DFT results

Q: What does r2SCAN on HSE06 geometries give for a pair made of oxygen at the phosphorus position and silicon at the gallium position in zinc-blende GaP (charge +1, spin 1/2, about Cs symmetry, nucleus: Si with 1 O at 1.64 Å and 3 P at 2.27 to 2.34 Å, part of the defect, 3.9 Å from the atom with the most spin) (remark: this charge is never the stable one; the isotropic part lacks core polarization)?
A: The ²⁹Si Fermi contact term is -13.5 MHz and the ²⁹Si anisotropic HFCC A_aniso (A∥ = A_iso + 2A_aniso) is -2.42 MHz.

Task: estimate the LDA on r2SCAN+rVV10 geometries result for a (100)-oriented freestanding β-Ga2O3 (C2/m) film 6 cation layers thick (indexed on a 12.2 × 3.0 × 5.8 Å cell, 2×1 cell, bare, doped with 1 Sn for Ga and 1 N for O per 35 Å² cell, dopants in the outermost cation layer) (remark: not checked against measurements).
Answer: solution energy (taking up rutile SnO2 and NH3 and giving off β-Ga2O3 and H2O) 1.808 eV per Sn and ΔE_vac(doped) − ΔE_vac(undoped) with ΔE_vac taken as dopant-side face minus far face 0.06 eV

Q: What does HSE06 hybrid DFT give for an N dangling bond (backed by two Si) with S in place of the N near the interface of SiO2 on Si3N4 (4.4 Å into the amorphous Si3N4 from interface 1) (remark: one site in one model; this method missed its lab check)?
A: The isotropic S-33 hyperfine coupling constant of the atom with the largest spin density, charge state +1 is 27.8 MHz.

Task: estimate the LAK on r2SCAN geometries result for an O atom (bonded to 4 Ga; to 3 Ga without the defect; 3.01 Å from the defect) at interstitial H (charge +1; as a hydroxyl; nearest metals Ga at 2.4 Å, Ga at 2.5 Å, Ga at 2.8 Å, Ga at 3.0 Å and Ga at 3.1 Å) in amorphous Ga2O3 (remark: such values missed their lab check; a learned potential made the glass; includes a lasting rearrangement of the glass).
Answer: ¹⁷O NMR quadrupolar coupling parameter C_Q -4.16 MHz

Q: What does r2SCAN on HSE06 geometries give for vanadium (V, which isn't a vacancy) on Hf's site in monoclinic HfO2 in P21/c (charge +2, spin 1/2, about C1 symmetry, nucleus: O with 1 V at 1.87 Å and 3 Hf at 2.29 to 2.78 Å, 2.44 Å from the atom with the most spin) (remark: a lower, rearranged state exists)?
A: The nuclear quadrupole coupling constant of ¹⁷O is 2.05 MHz and the spin density integrated over the atom's Voronoi cell is 0.107 electrons.

Q: What does HSE06 hybrid DFT give for an interstitial nitrogen atom in ordered Hf0.5Zr0.5O2 in Pc (spin magnetic moments of 1 and 0 μB in charge states +4 and +3, respectively, metastable in charge state +3) (remark: one charge is never the lowest (negative U); an unsure charge correction; such values missed their lab check)?
A: The effective vibrational energy ħΩ of the charge +4 state along the +4/+3 configuration coordinate is 34 meV, the structural relaxation energy of the q = +3 state from the atomic positions of the q = +4 state is 1.96 eV, the Huang–Rhys S of the final charge state +3 after a vertical transition at the geometry of charge state +4 is 44, the effective vibrational energy ħΩ of the charge +3 state along the +4/+3 configuration coordinate is 41 meV and the FWHM at 0 K of the luminescence from electron capture by a centre of charge +4 is 0.66 eV.

Task: estimate the DFT-LDA result for polar Pca2₁ Hf0.5Zr0.5O2 with cation-site fractions of 9.38% Sc and 9.38% V (cell relaxed to zero stress, single Hf13Zr13Sc3V3O64 SQS, all units switched together through Pbcm, oxygen penetrating the cation planes) (remark: the same calculation in r2SCAN+rVV10 missed its lab check; real films switch at far lower fields).
Answer: intrinsic coercive field for forward switching, from the steepest slope of the energy path 13.9 MV/cm and intrinsic E_c from the steepest slope of the path (backward) 11.6 MV/cm

Task: estimate the LAK on r2SCAN geometries result for an O atom (bonded to 3 Ga and 1 Zn; 3.75 Å from the defect) at an O vacancy (charge 0; the missing O was bonded to 3 Ga; nearest metals Ga at 1.5 Å, Ga at 1.5 Å, Ga at 2.4 Å, Ga at 2.9 Å and Ga at 3.3 Å) in amorphous gallium-zinc oxide (5:1 Ga:Zn) (remark: such values missed their lab check; a learned potential made the glass).
Answer: ¹⁷O NMR quadrupolar coupling parameter C_Q 2.80 MHz